First-principles data

At the DFT (r2SCAN) level, In2NTe [P4/mmm, tetragonal] (remark: doubtful: the cell and its end members may not have kept one structure) shows a formation energy referenced to the Fm-3m phases of InTe and InN of 851.6 meV per atom.
According to MS-B86bl, In4NTe3 [Pm-3m, cubic] (remark: doubtful: the cell and its end members may not have kept one structure) has a formation energy referenced to the Fm-3m phases of InTe and InN of 467.5 meV per atom.